Simulation summary

TaSb3O7 (P-1) was studied in a fit to the RPA's screening (on r²SCAN's bands), where its inverse range of the dielectric screening equals 1.32 Å⁻¹.
Within a fit to the RPA's screening (on r²SCAN's bands), In2AlN3 (Cmc21) is found to have an inverse range of the dielectric screening of 1.34 Å⁻¹.
Within a fit to the RPA's screening (on r²SCAN's bands), AgCuAl2Se4 (I-42m) is found to have an inverse range of the dielectric screening of 1.22 Å⁻¹.
Within a fit to the RPA's screening (on r²SCAN's bands), CdGaSbS (R3m) is found to have an inverse range of the dielectric screening of 1.18 Å⁻¹.
Lu3AlO6 (R-3) was studied in a fit to the RPA's screening (on r²SCAN's bands), where its inverse range of the dielectric screening equals 1.46 Å⁻¹.
Within a fit to the RPA's screening (on r²SCAN's bands), monoclinic AgSbS2 (C2/c) is found to have an inverse range of the dielectric screening of 1.26 Å⁻¹.
BaSc2F8 (C2/m) was studied in a fit to the RPA's screening (on r²SCAN's bands), where its inverse range of the dielectric screening equals 1.49 Å⁻¹.
CaAlF5 (P2_1/c) was studied in a fit to the RPA's screening (on r²SCAN's bands), where its inverse range of the dielectric screening equals 1.47 Å⁻¹.
Within a fit to the RPA's screening (on r²SCAN's bands), ordered Mg0.25Zn0.75Te (I-42m) is found to have an inverse range of the dielectric screening of 1.15 Å⁻¹.
Within a fit to the RPA's screening (on r²SCAN's bands), HfO2 (P-3m1) is found to have an inverse range of the dielectric screening of 1.38 Å⁻¹.
PbGeTeO6 (P312) was studied in a fit to the RPA's screening (on r²SCAN's bands), where its inverse range of the dielectric screening equals 1.36 Å⁻¹.
Within a fit to the RPA's screening (on r²SCAN's bands), pyrite-type GeN2 (Pa-3) is found to have an inverse range of the dielectric screening of 1.55 Å⁻¹.
InSiS3 (P-31m) was studied in a fit to the RPA's screening (on r²SCAN's bands), where its inverse range of the dielectric screening equals 1.26 Å⁻¹.
Si(SeO4)2 (C2/c) was studied in a fit to the RPA's screening (on r²SCAN's bands), where its inverse range of the dielectric screening equals 1.39 Å⁻¹.
Within a fit to the RPA's screening (on r²SCAN's bands), ZnCN2 (I-4m2) is found to have an inverse range of the dielectric screening of 1.34 Å⁻¹.
Ag2CdSiTe4 (I-4) was studied in a fit to the RPA's screening (on r²SCAN's bands), where its inverse range of the dielectric screening equals 1.16 Å⁻¹.
Within a fit to the RPA's screening (on r²SCAN's bands), pseudobrookite MgTi2O5 is found to have an inverse range of the dielectric screening of 1.37 Å⁻¹.
pyrochlore Lu2Ti2O7 (Fd-3m) was studied in a fit to the RPA's screening (on r²SCAN's bands), where its inverse range of the dielectric screening equals 1.45 Å⁻¹.
HgSnS3 (P21/m) was studied in a fit to the RPA's screening (on r²SCAN's bands), where its inverse range of the dielectric screening equals 1.24 Å⁻¹.
Within a fit to the RPA's screening (on r²SCAN's bands), K2GeSi6O15 (P-1) is found to have an inverse range of the dielectric screening of 1.41 Å⁻¹.
Within a fit to the RPA's screening (on r²SCAN's bands), InAl2N3 (P6_3mc) is found to have an inverse range of the dielectric screening of 1.36 Å⁻¹.
Ga7Te10 (R32) was studied in a fit to the RPA's screening (on r²SCAN's bands), where its inverse range of the dielectric screening equals 1.15 Å⁻¹.
Within a fit to the RPA's screening (on r²SCAN's bands), grossular (Ca3Al2Si3O12) is found to have an inverse range of the dielectric screening of 1.47 Å⁻¹.
CuPt-ordered Ga0.5Al0.5As was studied in a fit to the RPA's screening (on r²SCAN's bands), where its inverse range of the dielectric screening equals 1.19 Å⁻¹.